Crystal	Space group	Theory	Remark	Mean distance between the cadmium site and the 12 closest atoms [Å]
LiCd7	P-6m2	PBEsol	doubtful	3.066